DFT results

[transition-state theory on r2SCAN+rVV10] bare W(110) surface, tricarbonyl(trimethylenemethane)ruthenium adsorbed on a full inhibitor layer of ethanol (bound by EtOH → C2H5O* + ½ H2; 6.7 per nm²), surface cell area 1.48 nm², p = 10 Pa (remark: not checked against measurements; with estimated vibrations): log10 of the equilibrium fractional coverage by the intact molecule at 250 °C, ignoring reactions = -10.5
[transition-state theory on rev-vdW-DF2//r2SCAN+rVV10] bare TiN(100) surface, (benzene)(1,3-cyclohexadiene)ruthenium adsorbed on a full inhibitor layer of acetylacetone (enol) (bound by Hacac → C5H7O2* + ½ H2; 3.4 per nm²), surface cell area 1.78 nm², p = 10 Pa (remark: not checked against measurements; its electronic state is in doubt; with estimated vibrations): log10 of the equilibrium fractional coverage by the intact molecule at 250 °C, ignoring reactions = -9.8
[transition-state theory on rev-vdW-DF2//r2SCAN+rVV10] amorphous SiO2 with 4.1 F per nm², aniline adsorbed, 1.45 nm² cell, gas at 10 Pa (remark: not checked against measurements; one patch of a glass that a learned potential made; the slab has a lower form): log10 of the equilibrium fractional coverage by the intact molecule at 250 °C, ignoring reactions = -8.0
[transition-state theory on rev-vdW-DF2//r2SCAN+rVV10] a-Si₂N₂O (NH₂: 1.7 nm⁻², OH: 3.4 nm⁻², NH: 3.4 nm⁻²), SiCl4 adsorbed, surface cell area 1.18 nm², p = 10 Pa (remark: not checked against measurements; one patch of a glass that a learned potential made; the slab has a lower form): log10 of the equilibrium fractional coverage by the intact molecule at 250 °C, ignoring reactions = -8.8
[transition-state theory on optB88-vdW//r2SCAN+rVV10] wurtzite CoO(0001) with 5.7 bridging OH per nm² (a model of cobalt's native oxide), MoCl5 adsorbed on a full inhibitor layer of acetic acid (bound by AcOH + OH* → C2H3O2* + H2O; 5.7 per nm²), 1.40 nm² cell, gas at 10 Pa (remark: not checked against measurements; its electronic state is in doubt; the adsorbed precursor is ionized, so this holds only at about one per cell; this method nearly closes the oxide's gap; with estimated vibrations): log10 of the equilibrium fractional coverage by the intact molecule at 400 °C, ignoring reactions = -5.2
[transition-state theory on r2SCAN+rVV10] bare Cu(111) surface, bis(ethylcyclopentadienyl)ruthenium adsorbed on a full inhibitor layer of methanethiol (bound by MeSH → CH3S* + ½ H2; 6.1 per nm²), less one molecule per cell,, surface cell area 1.48 nm², p = 10 Pa (remark: not checked against measurements; the inhibitors move aside, over an unknown barrier; with estimated vibrations): log10 of the equilibrium fractional coverage by the intact molecule at 250 °C, ignoring reactions = -6.5
[transition-state theory on HSE06-D3(BJ)//r2SCAN+rVV10] a-TiO₂ slab with 4.1 surface OH per nm², HfCl4 adsorbed on a full inhibitor layer of 3-hexyne (bound by hexyne + H* → C6H11*; 2.7 per nm²), less one molecule per cell,, surface cell area 1.46 nm², p = 10 Pa (remark: not checked against measurements; one patch of a glass that a learned potential made; with estimated vibrations): log10 of the equilibrium fractional coverage by the intact molecule at 250 °C, ignoring reactions = 0.0
[transition-state theory on HSE06-D3(BJ)//r2SCAN+rVV10] amorphous HfO₂ slab with a coverage of 6.7 OH nm⁻², holding the Ru(dmbd)(CO)₂ fragment left when Ru(dmbd)(CO)₃ loses CO, H2 adsorbed, surface cell area 1.19 nm², p = 10 Pa (remark: not checked against measurements; one patch of a glass that a learned potential made; the precursor's own reaction is doubtful): log10 of the equilibrium fractional coverage by the intact molecule at 250 °C, ignoring reactions = -7.7
[transition-state theory on r2SCAN+rVV10] AlN(0001) surface (3/4 ML NH₂ + 1/4 ML NH₃ atop Al) bearing N-MoOCl₃* formed from N-H* and MoOCl₄ with release of HCl, H2 adsorbed, surface cell area 1.00 nm², p = 10 Pa (remark: not checked against measurements; the polar slab has an unscreened field; the precursor's own reaction is doubtful; the reference surface relaxed to a lower form): log10 of the equilibrium fractional coverage by the intact molecule at 250 °C, ignoring reactions = -7.5
[transition-state theory on optB88-vdW//r2SCAN+rVV10] bare Ru(0001), dicarbonyl(methylcyclopentadienyl)(nitrosyl)molybdenum adsorbed, 1.01 nm² cell, gas at 10 Pa (remark: not checked against measurements): log10 of the equilibrium fractional coverage by the intact molecule at 250 °C, ignoring reactions = 0.0
[transition-state theory on rev-vdW-DF2//r2SCAN+rVV10] a-Si₃N₄ with an areal density of 4.3 per nm² for NH₂ and 4.3 per nm² for NH, bis(acetylacetonato)dioxomolybdenum adsorbed on a full inhibitor layer of acetic acid (bound by AcOH + NH2* → C2H3O2* + NH3; 4.3 per nm²), less one molecule per cell,, surface cell area 1.16 nm², p = 10 Pa (remark: not checked against measurements; crowded by its periodic images; one patch of a glass that a learned potential made; the slab has a lower form; with estimated vibrations): log10 of the equilibrium fractional coverage by the intact molecule at 250 °C, ignoring reactions = -6.9
[transition-state theory on optB88-vdW//r2SCAN+rVV10] a-Ta₂O₅ slab with 4.7 surface OH per nm², tricarbonyl(trimethylenemethane)ruthenium adsorbed on a full inhibitor layer of ethanol (bound by EtOH + OH* → C2H5O* + H2O; 4.7 per nm²), less one molecule per cell,, surface cell area 1.27 nm², p = 10 Pa (remark: not checked against measurements; one patch of a glass that a learned potential made; the slab has a lower form; with estimated vibrations): log10 of the equilibrium fractional coverage by the intact molecule at 250 °C, ignoring reactions = -6.7
[transition-state theory on r2SCAN+rVV10] a-Al₂O₃ slab with 7.2 surface OH per nm², bis(tert-butylimido)bis(dimethylamido)molybdenum adsorbed on a full inhibitor layer of butylphosphonic acid (bound by BuPO3H2 + OH* → PC4H10O3* + H2O; 5.4 per nm²), less one molecule per cell,, surface cell area 1.11 nm², p = 10 Pa (remark: not checked against measurements; crowded by its periodic images; one patch of a glass that a learned potential made; the reference layer relaxed to a lower form; the slab has a lower form; with estimated vibrations): log10 of the equilibrium fractional coverage by the intact molecule at 250 °C, ignoring reactions = -7.9
[transition-state theory on optB88-vdW//r2SCAN+rVV10] bare Pt(111) surface, MoF6 adsorbed, surface cell area 1.07 nm², p = 10 Pa (remark: not checked against measurements; a structure isn't fully relaxed; its electronic state is in doubt): log10 of the equilibrium fractional coverage by the intact molecule at 250 °C, ignoring reactions = -6.7
[transition-state theory on optB88-vdW//r2SCAN+rVV10] bare Mo(110) surface, tetrakis(tert-butoxo)hafnium adsorbed, surface cell area 1.54 nm², p = 10 Pa (remark: not checked against measurements): log10 of the equilibrium fractional coverage by the intact molecule at 250 °C, ignoring reactions = 0.0
[transition-state theory on r2SCAN+rVV10] monoclinic ZrO₂(1̄11), hydroxylated (4.5 bridging OH per nm²), tetrakis(dimethylamido)hafnium adsorbed on a full inhibitor layer of butanal (bound by butanal + H* → C4H9O*; 3.0 per nm²), surface cell area 1.33 nm², p = 10 Pa (remark: not checked against measurements; with estimated vibrations): log10 of the equilibrium fractional coverage by the intact molecule at 250 °C, ignoring reactions = -8.4